Calculations on KLaSn2O6 (I-42m) (under biaxial strain of -1% in the (001) plane) with PBEsol yield a theoretical min. direct gap of 1.828 eV. With PBEsol, we obtain for InPd6Te (P4/mmm) (ε_[110] = +2%, uniaxial) a theoretical band gap Eg of 0.00 eV. Calculations on SbSe2 (C2/m) (under biaxial strain of +2% in the (001) plane) with r2SCAN+D3(BJ) yield an average volume per atom of 29.1 Å³ per atom. Calculations on Mo2ReS4Se2 (Cm) (+0.75% biaxial strain in the (001) plane) with rev-vdW-DF2 yield a total energy per atom referenced to zero strain of 0.501 meV/atom and a half-trace of the in-plane stress tensor (compression negative) of 0.679 GPa. With MACE-MPA-0 (machine-learned potential), we obtain for Fe2Pd5 (C2/c) an average volume per atom of 14.7 Å³ per atom. With SevenNet-l3i5 (machine-learned potential), we obtain for Au2Al2GeO6 (C2/m) (remark: without LO-TO splitting) an ω_max(Γ) of 623 cm-1. Calculations on UCo2Si2 (Fmmm) with HSE06 yield a theoretical band gap Eg of 0.00 eV. Calculations on tetragonal SrHfO3 (ε_[110] = -0.75%, uniaxial) with PET-MAD-S 1.6 (machine-learned potential) yield an average volume per atom of 13.6 Å³ per atom. Calculations on MnPt10 (C2/m) with PET-OMat-S (machine-learned potential) yield a bulk modulus of 212 GPa. Calculations on ordered Pb2MgSe2.5Te0.5 (P-3m1) (in the Pb4Cd2Se5Te lattice) with HSE06 yield a bulk modulus of 48 GPa. With HSE06, we obtain for YSi2 (C2/c) (on the lattice of NpSi2) a density of states N(E) averaged over approximately EF ± 0.4 eV of 0.369 states/eV per atom. Calculations on Kr (Fm-3m) with r2SCAN+rVV10 yield a theoretical band gap Eg of 7.98 eV. In the lab, Kr (solid, Fm-3m) shows a band gap of 11.7 eV (20 K, optical absorption). With HSE06, we obtain for La2FeIr4Ge3 (P-4m2) (remark: not the ground state) a theoretical band gap Eg of 0.00 eV. Calculations on ordered In0.4Al0.6P (R3m) with PET-OMat-S (machine-learned potential) (remark: without LO-TO splitting) yield an ω_max(Γ) of 455 cm-1. With HSE06, we obtain for AgZn2GaO4 (I-42m) (8 GPa) a lattice parameter along the a axis of 4.814 Å, a lattice parameter c of 8.334 Å, a crystallographic density Dx of 6.404 g/cc, a mean nearest-neighbor separation of 1.918 Å, a shortest O–neighbor distance in the first coordination shell of 1.826 Å and a distance from O to its farthest first-shell neighbor of 1.968 Å. With HSE06, we obtain for Cs2PbCl5Br (I4mm) an average electron effective mass of 0.57 m₀.